According to B3LYP-D4/C-PCM, the intermediate in the aqueous cleavage of the Si-C bond of Si(OH)3-CH2SiH3 (a cluster model of SiC or SiCO) by two HF (3 further explicit waters, etchant at 1 mol/L, its parts already together, associative path; at this point: adduct) has a Si–C_LG distance (LG: leaving group) of 1.873 Å, an internuclear separation R(Si–F) of the new bond of 1.747 Å and an entering group–reaction centre–leaving group bond angle of 91 deg.
At the ωB97X-D3(BJ) level, the product complex of the gas-phase reaction Hf(CH3)2Cp2 + SiF(OSiH3)3 → Hf(CH3)Cp2F + Si(CH3)(OSiH3)3 (singlet; second reactant: a molecular model of a fluoride; surface modeled: silica) shows a Si–C separation for the bond created by the reaction of 1.84 Å and a bond order (Mayer) of the Si–C bond formed on going from reactants to products of 1.21.
According to ωB97X-D3(BJ), the reactant complex of the gas-phase ligand exchange Si(CH3)3(N(CH3)2) + SiH2Cl2 → SiCl(CH3)2(N(CH3)2) + SiH2ClCH3 (singlet) has a Si–C separation for the bond created by the reaction of 3.62 Å and a bond order (Mayer) of the Si–C bond formed on going from reactants to products of 0.00.
According to B3LYP-D4/C-PCM, the intermediate in the aqueous cleavage of the Si-C bond of Si(OH)3-CH2SiH3 (a cluster model of SiC or SiCO) by HF2⁻ (4 further explicit waters, etchant at 1 mol/L, associative path; at this point: adduct) has a Si–C_LG distance (LG: leaving group) of 1.876 Å, an internuclear separation R(Si–F) of the new bond of 1.813 Å and an entering group–reaction centre–leaving group bond angle of 91 deg.
At the ωB97X-D3(BJ) level, the TS for the homogeneous vapor-phase exchange of ligands that converts Rh(CH2CHCH2)3 and SiH2I2 into Rh(CH2CHCH2)2I and SiH2ICH2CHCH2 (S = 0 pathway) shows a d(Si–C) of the forming bond of 1.90 Å and a Mayer bond order (MBO) of the Si–C bond being formed of 1.00.
At the B3LYP-D4/C-PCM level, the first transition state in the aqueous oxidation of the Si-C bond of SiF3-CH3 (a cluster model of a low-k organosilicate) by H2SO5 (3 further explicit waters, etchant at 1 mol/L, its parts already together, multistep oxidation; at this point: Si-O forms and H transfer) shows a Si–C_LG distance (LG: leaving group) of 1.856 Å, an absolute value of the imaginary frequency of 239 cm^-1, an incipient Si–O bond length of 1.940 Å and an angle between the forming bond and the leaving-group bond of 87 deg.
At the PBE0-D3(BJ) level, gaseous SiMe3(StBu) shows a central-atom-to-ligand Si-C distance of 1.873 Å, a central-atom-to-ligand Si-S distance of 2.149 Å, an intrinsic atomic orbital (IAO) charge of the central Si atom of 1.08 e and a Bader charge of the central Si atom of 2.80 e.
At the ωB97X-D3(BJ) level, gaseous SiMe(OH) (name: hydroxo(methyl)silicon) shows a Si-C internuclear distance of 1.888 Å, a Si-O internuclear distance of 1.665 Å and a ∠C–Si–O of 97 deg.
According to B3LYP-D4/C-PCM, the intermediate in the aqueous cleavage of the Si-C bond of Si(OH)3-CH2SiH3 (a cluster model of SiC or SiCO) by OH⁻ (6 further explicit waters, etchant at 1 mol/L, associative path; at this point: adduct) has a Si–C_LG distance (LG: leaving group) of 1.894 Å.
According to ωB97X-D3(BJ), the transition state of the gas-phase ligand exchange Ga(CH3)3 + SiH3N(CH3)2 → Ga(N(CH3)2)(CH3)2 + SiH3CH3 (S = 0 pathway) has a d(Si–C) of the forming bond of 2.14 Å and a Mayer bond order (MBO) of the Si–C bond being formed of 0.71.
According to B3LYP-D4/C-PCM, the second transition state in the aqueous cleavage of the Si-C bond of SiF3-CH3 (a cluster model of a low-k organosilicate) by F⁻ (2 further explicit waters, etchant at 1 mol/L, associative path; at this point: Si-O forms, Si-C breaks and H transfer) has a Si–C_LG distance (LG: leaving group) of 2.136 Å, an absolute value of the imaginary frequency of 1470 cm^-1, an incipient Si–O bond length of 1.897 Å and an angle between the forming bond and the leaving-group bond of 79 deg.
According to PBE0-D3(BJ), gaseous SiMe3(SH) has a central-atom-to-ligand Si-C distance of 1.867 Å, a central-atom-to-ligand Si-S distance of 2.159 Å, an intrinsic atomic orbital (IAO) charge of the central Si atom of 1.12 e and a Bader charge of the central Si atom of 2.81 e.
At the ωB97X-D3(BJ) level, the reactant complex of the gas-phase reaction Hf(CH3)2Cp2 + Si(OH)(OSiH3)3 → Hf(CH3)Cp2(OH) + Si(CH3)(OSiH3)3 (singlet; second reactant: a molecular model of a lone silanol; surface modeled: silica) shows a Si–C separation for the bond created by the reaction of 4.13 Å and a bond order (Mayer) of the Si–C bond formed on going from reactants to products of 0.00.
At the B3LYP-D4/C-PCM level, the first transition state in the aqueous cleavage of the Si-C bond of Si(CH2SiH3)(OH)2-CH2SiH3 (a cluster model of SiC or SiCO) by HF (3 further explicit waters, etchant at 1 mol/L, dissociative path; at this point: Si-C breaks and H transfer) shows a Si–C_LG distance (LG: leaving group) of 1.958 Å and an absolute value of the imaginary frequency of 884 cm^-1.
According to B3LYP-D4/C-PCM, the first transition state in the aqueous oxidation of the Si-C bond of Si(OH)3-CH2SiH3 (a cluster model of SiC or SiCO) by H2O2 with F⁻ (3 further explicit waters, etchant at 1 mol/L, its parts already together, multistep oxidation; at this point: Si-O forms and H transfer) has a Si–C_LG distance (LG: leaving group) of 1.863 Å, an absolute value of the imaginary frequency of 106 cm^-1, an incipient Si–O bond length of 2.080 Å and an angle between the forming bond and the leaving-group bond of 84 deg.
According to ωB97X-D3(BJ), the transition state of the gas-phase reaction RuCp2 + SiH(OSiH3)3 → RuHCp + Si(OSiH3)3(cyclo[CHCHCHCHCH]) (singlet path, step 1 of 2; second reactant: a molecular model of a hydride; surface modeled: silica) has a Si–C separation for the bond created by the reaction of 3.23 Å and a bond order (Mayer) of the Si–C bond formed on going from reactants to products of 0.05.